Computed values

Task: estimate the transition-state theory on optB88-vdW//r²SCAN+rVV10 (no better than guessing on published processes) result for the initial uptake of WOCl4 with no inhibitor on pristine W(110) compared with an amorphous Si3N4 surface carrying 4.3 NH2 and 4.3 NH groups per nm² (gas-phase precursor at a pressure of 10 Pa) (remark: r2SCAN+rVV10 missed its lab check on sticking probabilities; first steps on ideal surfaces, not a film's selectivity; one patch of a glass that a learned potential made; the slab has a lower form; this approach missed its lab check on selectivity; uptake on W(110) may be too high).
Answer: orders of magnitude by which uptake on W(110) is faster than on Si3N4 at 250 °C 0.0, orders of magnitude by which uptake on W(110) is faster than on Si3N4 at 400 °C 0.0 and orders of magnitude by which uptake on W(110) is faster than on Si3N4 at 550 °C 0.0